First-principles data

| Formula | Symmetry | System | Method | Result |
|---|---|---|---|---|
| Sn$_3$TiS$_8$ | R$\bar{3}$m | +3% uniaxial strain along [11-20], other dimensions held | PET-MAD-S 1.6 (machine-learned potential) | ΔE vs. the undeformed cell 5.360 meV per atom; uniaxial stress σ (positive in tension) 2.414 GPa |
| VScAs$_3$I$_3$ | Pm | - | PBE+D3(BJ) | V/N 27.7 Å³ per atom |
| IrRu3O8 | Cmmm | - | MACE-MPA-0 (machine-learned potential) | bulk modulus B 241 GPa |
| Ga2AlPAs2 | I-4m2 | -2.4% biaxial strain in the (100) plane | HSE06@PBE | calculated lowest direct band-gap energy E$_{dir}$ 1.843 eV |
| Nb$_2$TaTe$_6$ | - | two-dimensional crystal | DFT (PBEsol) | WF 4.72 eV |
| MoWN$_2$ | Pmm2 | - | DFT (PBE) | V/N 10.3 Å³ per atom |
| Co$_6$VTa | P$\bar{6}$m2 | - | DFT (r2SCAN) | V/N 11.1 Å³ per atom |
| Pb2ZnSSe2 | I-4m2 | on the lattice of Cd2ZnSSe2 | DFT (PBE) | calculated energy band gap 0.27 eV |